Computed values

formula & space group & system & functional & remark & result \\
\hline
KCr$_5$S$_8$ & C2/m & K$_{\mathrm{i}}$ (q = 0) defect, supercell size: 28 atoms, reference: pure elements & r2SCAN+rVV10 & not the ground state; doubtful: it includes the strain energy of another functional's geometry & formation energy 0.27 eV \\
Sr$_2$CuO$_2$Br & R$\bar{3}$m & (11$\bar{2}$0)-oriented surface, 4.0 Å thin film & HSE06 hybrid DFT & - & calculated smallest direct gap 2.868 eV \\
HfGeO$_4$ & I4$_1$/amd & - & DFT (PBEsol) & - & elastic constant C33 464.0 GPa; elastic constant C44 92.22 GPa; highest zone-centre vibration of the computed cell 896.9 cm⁻¹; Poisson's ratio (Hill average) 0.315; longitudinal speed of sound in a polycrystal 6.686 km/s; transverse speed of sound in a polycrystal 3.475 km/s \\
cubic ZrAl$_3$ & - & - & MS2 & - & density of states within about 0.4 eV of the Fermi level 0.421 states/eV per atom \\
Ta$_{10}$AlZn & C2/m & - & PET-OMat-S (machine-learned potential) & - & volume 17.7 Å³ per atom \\
BiAlO$_3$ & Pcca & (001)-oriented surface, 4.9 Å thin film & GW (G0W0@r2SCAN) & - & calculated band gap 4.59 eV \\
Ti$_2$MnRh$_2$CoAl$_2$ & P$\bar{4}$m2 & Ni$_{\mathrm{Co}}$ defect, site fraction 1/4 & r2SCAN meta-GGA & - & lattice constant a 4.197 Å; lattice constant c 5.970 Å; mean distance from the doped site to its 8 nearest neighbours 2.598 Å; change in volume per atom 0.252 % \\
ZrNb$_2$MoS$_8$ & P3m1 & - & r2SCAN+rVV10 & doubtful & density of states within about 0.4 eV of the Fermi level 0.292 states/eV per atom \\
Cd$_3$Se$_2$Te & P31m & - & DFT (PBEsol) & - & calculated widest gap near the Fermi level 0.357 eV; calculated gap between filled and empty levels 0.357 eV \\
CaCu2Al & P63/mmc & - & PET-OMAD-S (machine-learned potential) & - & shear modulus (Hill average) 30.37 GPa; Young's modulus (Hill average) 76.50 GPa; elastic constant C11 148.5 GPa; elastic constant C12 49.52 GPa; elastic constant C13 18.89 GPa; elastic constant C33 61.50 GPa \\
Ti$_3$CuGa$_3$ & C2/m & - & r2SCAN meta-GGA & - & density of states within about 0.4 eV of the Fermi level 0.666 states/eV per atom \\
Ti$_4$CrPd$_3$ & P4/mmm & V$_{\mathrm{Cr}}$ (q = 0) defect, periodic cell with 32 atoms & r2SCAN+rVV10 & - & density of states within about 0.4 eV of the Fermi level 1.107 states/eV per atom \\
MgMnF$_4$ & P2$_1$/c & Br$_{\mathrm{F}}$ defect (next to 1 Mg and 2 Mn), site fraction 1/24 & PBEsol+DMFT & - & largest lasting moment of a d shell in the paramagnet 4.927 μB; largest instantaneous moment of a d shell 4.934 μB \\
SrRuPF & P4/nmm & - & vdW-DF3-opt1 & - & density of states within about 0.2 eV of the Fermi level 0.291 states/eV per atom \\
Ta$_2$Nb & I4/mmm & - & DFT (PBEsol) & - & bulk modulus 199 GPa \\
SrCuGaN & P4/nmm & - & PET-OMat-S (machine-learned potential) & - & bulk modulus 76 GPa \\
YScTi$_2$V$_2$Ir$_4$ & C222 & - & MACE-MPA-0 (machine-learned potential) & doubtful: it relaxed to a cell whose proportions differ from the given one's by over 8% & formation energy -0.64 eV per atom \\
Hf$_4$CuSi & P4/mcc & Nb$_{\mathrm{Hf}}$ defect, site fraction 1/16 & DFT-LDA & - & density of states within about 0.4 eV of the Fermi level 0.933 states/eV per atom \\
ordered MoS$_{0.5}$Se$_{0.5}$Te & C2/m & nanosheet, 1-layer-thick film & HSE06+D3 & - & calculated band gap 1.84 eV \\
BaMgBi$_2$O$_5$ & Immm & - & HSE06 hybrid DFT & - & formation energy -1.79 eV per atom \\
HfCrFeAl & F-43m & - & r2SCAN meta-GGA & - & hole mass (harmonic mean over directions) 0.502 m_e; shear modulus (Hill average) 101.6 GPa; Young's modulus (Hill average) 243.3 GPa; elastic constant C11 243.0 GPa; elastic constant C12 79.09 GPa; elastic constant C44 117.3 GPa \\
Y5ScSb6 & C2/m & Sn substituting for Sb (site 2 of 2), 1 in 18 & PET-OMAD-S (machine-learned potential) & - & substitution energy 1.24 eV \\
TaMoN2 & P-3m1 & (10-10) surface, 12.4 Å film & mBEEF & - & density of states within about 0.2 eV of the Fermi level 0.413 states/eV per atom \\
RaAgSF & P4/nmm & (100)-oriented surface, 8.6 Å thin film & HSE06 hybrid DFT & - & mean distance to the nearest neighbour 2.558 Å; distance between the film's outermost nuclei 6.699 Å; shortest distance between two atoms 2.423 Å \\